Simulation summary

According to r2SCAN, with polar phonons by Feynman's polaron, AlTaO4 (aluminum tantalate) (I4_1md, tetragonal) has a mp* (large electron polaron) of 2.639 m_e and a hole large-polaron effective mass of 3.787 m_e.
When Bi2Se3 (R-3m) is measured, the formation enthalpy is -145.5 kJ/mol, or -0.3016 eV/atom (298.15 K). According to r2SCAN+rVV10, Bi2Se3 (C2/m) has a formation enthalpy of -0.38 eV per atom.
According to r2SCAN with independent particles and rev-vdW-DF2's gap, InGaSeS (P-3m1) has an IPA optical dielectric constant of 8.41 and a difference in optical absorption threshold between polarizations of 1.18 eV.
At the r2SCAN+rVV10 level, KAsH2 (P21) shows a net magnetic moment μ of 0.00 μB/atom.
According to DFT-r2SCAN, Pd3Tl7 (P63mc) has a formation enthalpy of -0.09 eV per atom.
According to r2SCAN+U, PtMnI6 (R-3, rhombohedral) has a D_calc of 6.12 g cm⁻³ and a formation energy ΔEcp relative to the most competing phases of 108 meV atom⁻¹.
At the DFT-r2SCAN level, CsPbBr3 (P63/mmc) shows an optical dielectric constant of 3.57.
At the r2SCAN+D4 level, PoS2 (P-3m1) shows a formation enthalpy of -0.07 eV per atom.
According to r2SCAN+rVV10, Sr2K2OI4 (Ibam, orthorhombic) has a volume per atom of 35.9 Å^3/atom.
At the a learned potential, harmonic, on a structure that the potential relaxed and DFT didn't level, SrRbAs (R-3m, rhombohedral) (element: Sr) shows a lowest zone-center optical phonon frequency (MLIP, imaginary shown as negative) of 59 1/cm, a highest zone-centre mode wavenumber from an ML force field neglecting LO/TO splitting of 150 1/cm, a lowest cell-doubling zone-boundary phonon frequency (MLIP, imaginary modes shown as negative) of 27 1/cm, a MLIP minimum phonon frequency ω_min (negative if imaginary, otherwise 0) of 0 1/cm, a maximum phonon frequency (machine-learning potential) of 173 1/cm and a mean phonon frequency ⟨ω⟩ (MLIP) of 99 1/cm.
At the optB86b-vdW level, GeBrCl (Pc) shows a formation enthalpy of -0.74 eV per atom.
According to DFT-r2SCAN, ordered K1.5Na0.5MoO4 (C2/c, monoclinic) has a D_calc of 3.23 g cm⁻³, a formation energy ΔEcp relative to the most competing phases of 1 meV atom⁻¹ and a cohesive energy (E_coh) of 4.95 eV per atom.
At the DFT-r2SCAN level, Rb2As3 (Fmmm) shows a formation enthalpy of -0.55 eV per atom.
At the DFT-HSE06 level, YLiS2 (R-3m, rhombohedral) shows a calculated band gap of 2.90 eV.
According to r2SCAN+rVV10, AuLi2Te2 (P-3m1, trigonal) (remark: the magnetic order is undecided) has a largest site-resolved magnetic moment of 0.16 μ_B, a magnetisation μ0M of 0.08 T, an absolute value of the spin polarization at EF of 32 % and a ferromagnetic stabilization energy relative to the lowest competing magnetic order of 8 meV per magnetic atom.
At the DFT-r2SCAN level, zeta-Ti4N3 shows a volume per atom of 10.7 Å^3/atom.